When Cu2 Hg1 Se2 Si1 Te2 (space group No. 42) (temperature: 300) is calculated with Boltzmann equation in the hybrid HSE06, the orientationally averaged κph at T = 300 K from the BTE with HSE06 force constants is 0.98 W/m-K, the κL along the lowest-κ direction at 300 K (HSE06, BTE) is 0.83 W/m-K, the κL anisotropy (max/min) at 300 K from the HSE06 phonon BTE is 1.32, the mode-averaged relative phonon linewidth ⟨Γ/ω⟩ (HSE06 + BTE, 300 K) is 4.70 % and the coherence fraction κC/κL at 300 K (HSE06, BTE) is 11.00 %.

We ran an index that was given by hand on Ca2 Cd5 (space group No. 72) (gap: HSE06, wavelength: 193, period: 100, width: 30, height: 150) (remark: with an index that was given by hand) and found that its wire grid polarizer contrast ratio at 193 nm is -2.6 dB, its wire-grid transmission for the passed polarisation at 193 nm is 19 %, its real part of the film's complex refractive index at 193 nm is 0.28 and its imaginary refractive index k of the film at 193 nm is 1.42.

When Cl4 Li1 Nd1 (space group No. 88) is calculated with r²SCAN+rVV10 (remark: 4f moments left out), the net spin moment is 0.00 μB per atom.

When Mn3 O6 W1 (space group No. 148) is calculated with Boltzmann equation in r²SCAN (remark: without scattering by spins), the max/min LTC anisotropy at 300 K (DFT-r2SCAN + BTE) is 1.24, the lattice thermal conductivity along the least conductive direction at 300 K (BTE, r2SCAN) is 1.62 W/m-K and the r2SCAN BTE lattice thermal conductivity at 300 K, averaged over x, y and z is 1.88 W/m-K.

We ran r²SCAN+rVV10 on Ca4 Te5 Y1 (space group No. 139) and found that its bulk modulus K is 47 GPa.

We ran r²SCAN+rVV10 on Mn3 Pd7 (space group No. 65) (remark: the magnetic order is undecided) and found that its net spin moment is 0.47 μB per atom.

We ran DFT (r2SCAN) on the (010) surface of Zr2FeNi6 (space group C2/m) and found that its surface energy σ is 2.41 J/m^2.

We ran DFT (r2SCAN) on YbMgGe (space group Pnma) and found that its average volume per atom is 22.3 Å³/atom.

We ran Eliashberg theory (on r²SCAN's linear response, with PBEsol's spin-orbit correction) on Hf1 Rh1 Zn1 (space group No. 63) and found that its electronic heat capacity coefficient calculated with r2SCAN, after any correction for spin-orbit interaction is 3.87 mJ/(mol K²), its anisotropic Eliashberg Tc (r2SCAN, with any spin-orbit correction) is 0.0 K, its r2SCAN electron-phonon coupling constant λ including any spin-orbit correction is 0.33, its superconducting critical temperature Tc (isotropic Migdal–Eliashberg, r2SCAN, with any spin–orbit coupling correction) is 0.0 K, its product λ⟨ω²⟩ of EPC constant and mean square phonon frequency is 84.4 meV² and its logarithmic moment ω_log of the Eliashberg spectral function at the r2SCAN level, after any spin-orbit correction is 14.3 meV.

We ran DFT (r2SCAN) on Al2 As1 P1 (space group No. 115) and found that its κ_lat along the a axis at 300 K from the phonon Boltzmann equation in r2SCAN is 69.47 W/m-K, its lattice contribution to the thermal conductivity along b at 300 K (Boltzmann transport, r2SCAN meta-GGA) is 69.47 W/m-K, its c-axis κ_lat at 300 K from first-principles Boltzmann transport (r²SCAN) is 54.16 W/m-K, its phonon MFP at 50% of cumulative κL at 300 K from the Boltzmann transport equation with r2SCAN is 437.3 nm, its average lattice thermal conductivity κL at 300 K without isotope scattering (Boltzmann transport equation, r2SCAN) is 64.36 W/m-K and its 4-phonon to total scattering rate ratio for heat-carrying modes (phonon BTE, r2SCAN, 300 K) is 7.6 %.

We ran DFT (r2SCAN) on Zr5C4N (space group R-3m) and found that its bulk modulus K is 235 GPa.

When Pt3 S2 (space group No. 155) is calculated with DFT (r2SCAN), the minimum plasma energy ħω_p over all directions is 3.11 eV, the maximum plasma frequency over all directions is 3.46 eV, the r.m.s. velocity on the Fermi surface is 4.07 10⁵ m/s, the resistivity–MFP product is 21.7 10⁻¹⁶ Ω m², the ρ × λ (best axis) is 18.8 10⁻¹⁶ Ω m² and the highest ρλ among the transport axes is 23.6 10⁻¹⁶ Ω m².

We ran r²SCAN+rVV10 on the (110) surface of Cu1 Li2 Sb1 (space group No. 216) and found that its surface energy σ is 0.72 J/m^2.

We ran Boltzmann equation in r²SCAN, with Mg's mass set to 72.6 on Mg2SnGeN4 (space group Pc) (temperature: 300, mass of: Mg, mass: 72.6) and found that its coherence fraction κC/(κP + κC) at 300 K from r2SCAN BTE calculations with one element's mass modified is 0.35 %, its relative weight of four-phonon processes in the scattering of heat-conducting phonons at 300 K after changing the mass of one atomic species (r2SCAN Boltzmann transport) is 2.8 %, its phonon mean free path at 50% cumulative lattice thermal conductivity at 300 K (BTE, r2SCAN, one element's mass changed) is 317.9 nm, its κL along a at 300 K (BTE, r2SCAN, one element's mass modified) is 44.58 W/m-K, its b-axis lattice thermal conductivity at 300 K (BTE, r2SCAN) with the atomic mass of one element changed is 44.12 W/m-K and its c-axis lattice thermal conductivity at 300 K from the Boltzmann transport equation in r2SCAN with the atomic mass of one element altered is 49.11 W/m-K.

We ran Boltzmann equation in r²SCAN+U on langasite-type Ba3Fe3NbSi2O14 (remark: without scattering by spins) and found that its ratio of κph along the most conductive direction to that along the least conductive (300 K, Boltzmann equation, r²SCAN+U) is 1.59, its minimum over directions of the lattice thermal conductivity κl at 300 K from Boltzmann transport using r2SCAN with a Hubbard U correction is 1.70 W/m-K and its r2SCAN+U direction-averaged lattice thermal conductivity κL at 300 K is 2.03 W/m-K.

When PbY2Te4 (space group C2/m) is calculated with r²SCAN+rVV10, the enthalpy of formation is -1.30 eV/atom.